Computed values

Compound, Space group, Method, Result
AlNaSi2O6 jadeite, -, HSE06 hybrid DFT, calculated minimum direct band gap 7.43 eV; calculated band gap including spin-orbit coupling 7.43 eV
Rb3MgCd2Cl9, P-3m1, r2SCAN meta-GGA, r2SCAN band gap before spin-orbit correction 3.42 eV
ZrRh2Sr4O9, "P321, no. 150", r2SCAN meta-GGA, d_NN(Rh–O) 2.03 Å; d_NN(Zr–O) 2.10 Å; d_NN(Sr–O) 2.41 Å
Na2TlLaI6, R3, r2SCAN+rVV10, average Bader volume per Na atom 10.2 Å3; average Bader volume per Tl atom 33.7 Å3; average Bader volume per La atom 23.4 Å3; average Bader volume per I atom 55.3 Å3
Mg5NbIr6, Immm, r2SCAN meta-GGA, DOS(E_F) 0.34 per eV per atom
GaNiLa2O6, "P21/c, no. 14", r2SCAN+U, local magnetic moment on Ni 1.06 Bohr magnetons
ThRhBi, F-43m, r2SCAN+rVV10, d_NN(Rh–Bi) 2.93 Å; d_NN(Th–Rh) 2.93 Å
AgSc2YN, "P4/mmm, no. 123", r2SCAN meta-GGA, real part of the dielectric constant at a wavelength of 633 nm 5.1; imaginary part of the relative permittivity at 633 nm 13